We ran r2SCAN on BiSiO2N (space group P4mm) and found that its net magnetization is 0.0 μB per atom.